First-principles data

Within ωB97M-V//r2SCAN+rVV10, BCl3 adsorbed at the bare (110) facet of In0.5Ga0.5As (coverage 0.69 per nm², intact) (remark: the same calculation in r2SCAN+rVV10 missed its lab check; the alloy is an ordered stand-in) is found to have an E_slab+ads − E_slab − E_ads,free of -1.27 eV.
ZrCl4 on the dehydroxylated, siloxane-bridged α-quartz SiO2(0001) surface (coverage 0.70 per nm², intact) was studied in r2SCAN+rVV10 (remark: not checked against measurements), where its E_slab+ads − E_slab − E_ads,free equals -0.40 eV.
Within RPBE//rev-vdW-DF2, adsorbed SiHCl3 on the Ni-terminated (100) surface of δ-Ni2Si (axis convention b < a < c) (remark: the same calculation in rev-vdW-DF2 missed its lab check; some starts fell apart, so it may be short-lived) is found to have a chemisorption or physisorption energy (negative if bound) of -0.62 eV and a formation energy E_f with respect to gaseous HCl, SiH4 and H2 of -2.76 eV.
Within RPBE//rev-vdW-DF2, HCl on Cl/Mo(321) at an Cl precoverage of 9.0 atoms/nm² (1.11 nm² cell) (remark: the same calculation in rev-vdW-DF2 missed its lab check on clean surfaces) is found to have a chemisorption or physisorption energy (negative if bound) of 0.06 eV.
HfCp2Me2 adsorbed on Ru(0001), with a full layer of H in fcc hollows (coverage 0.99 per nm², intact) was studied in r2SCAN+rVV10 (remark: not checked against measurements), where its E_slab+ads − E_slab − E_ads,free equals -0.74 eV.
Within RPBE-D3//r2SCAN+rVV10, CO adsorbed on aminated monoclinic HfO2(001), with 3.8 bridging NH2 and 3.8 bridging OH per nm² (coverage 0.95 per nm², intact) (remark: not checked against measurements; the surface is metastable, as it has a lower form) is found to have an E_slab+ads − E_slab − E_ads,free of -0.28 eV.
Within RPBE//rev-vdW-DF2, WO3 adsorbed on W(110) (remark: the same calculation in rev-vdW-DF2 missed its lab check) is found to have a chemisorption or physisorption energy (negative if bound) of -4.85 eV and a reaction energy of formation from solid tungsten, gaseous H2O and gaseous H2 of -2.18 eV.
the CF3 adsorption complex on Si0.5Ge0.5(100)-(2x1) at an hydrogen coverage of one atom per dimer atom (coverage 0.82 per nm², intact) was studied in RPBE-D3//r2SCAN+rVV10 (remark: not checked against measurements; one random arrangement of the alloy; at best metastable, as a reacted form is lower in r2SCAN+rVV10; a bond of the surface opens), where its E_slab+ads − E_slab − E_ads,free equals -0.95 eV.
cod adsorbed on Ir(111) (cod: 1,5-cyclooctadiene) was studied in RPBE//rev-vdW-DF2 (remark: the same calculation in rev-vdW-DF2 missed its lab check), where its chemisorption or physisorption energy (negative if bound) equals 0.05 eV and its formation energy (reference species: CH4(g), H2(g)) equals 9.34 eV.
Zr(NMe2)4 adsorbed on Ge(100)-(2×1), with one Cl on each dimer atom (coverage 0.78 per nm², intact) was studied in r2SCAN+rVV10 (remark: not checked against measurements; the gap nearly closes, so it's sensitive to the cell and method; at best metastable, as a reacted form is lower in r2SCAN+rVV10), where its E_slab+ads − E_slab − E_ads,free equals -0.66 eV.
Within r2SCAN+rVV10, pyrrole adsorbed on amorphous Al2O3 with 7.2 OH per nm² (coverage 0.90 per nm², intact) (remark: not checked against measurements; one small patch, and a learned potential made the glass; the surface is metastable, as it has a lower form; a bond of the surface opens) is found to have an E_slab+ads − E_slab − E_ads,free of -0.99 eV.
HNMe2 adsorbed on amorphous Si3N4 with 4.3 NH2 and 4.3 NH per nm² (coverage 0.86 per nm², intact) was studied in RPBE-D3//r2SCAN+rVV10 (remark: not checked against measurements; one small patch, and a learned potential made the glass; the surface is metastable, as it has a lower form), where its E_slab+ads − E_slab − E_ads,free equals -0.75 eV.
Within rev-vdW-DF2, SiMe3F adsorbed on bare Rh(111) (coverage 1.01 per nm², intact) (remark: the same calculation in r2SCAN+rVV10 missed its lab check) is found to have an E_slab+ads − E_slab − E_ads,free of -0.45 eV.
B2H6 adsorbed on bare NiSi(010), in the setting Pnma, whose b is the shortest axis (coverage 0.89 per nm², intact) was studied in vdW-DF2 (remark: not checked against measurements; the thin slab distorts; the surface is metastable, as it has a lower form; at best metastable, as a reacted form is lower in r2SCAN+rVV10; a bond of the surface opens), where its E_slab+ads − E_slab − E_ads,free equals 0.15 eV.
CoCp(CO)2 adsorbed on Co/Si-terminated CoSi(100) was studied in optB88-vdW//rev-vdW-DF2 (remark: the same calculation in rev-vdW-DF2 missed its lab check), where its chemisorption or physisorption energy (negative if bound) equals -2.27 eV and its energy of formation from Co(s), CH4(g), H2O(g) and H2(g) equals 7.30 eV.
Within rev-vdW-DF2//r2SCAN+rVV10, iPrOH adsorbed on bare InP(110) (coverage 0.68 per nm², intact) (remark: the same calculation in r2SCAN+rVV10 missed its lab check) is found to have an E_slab+ads − E_slab − E_ads,free of -0.97 eV.